First-principles data

LDA+U predicts that CuInTlCl<sub>2</sub>Br<sub>2</sub> (space group Cmcm, #63) (remark: doubtful: it includes the strain energy of another functional's geometry) has an enthalpy of mixing ΔH<sub>mix</sub> from the I4/mmm end members Tl<sub>2</sub>CuCl<sub>2</sub>Br<sub>2</sub> and In<sub>2</sub>CuCl<sub>2</sub>Br<sub>2</sub> of -6.645 meV/atom.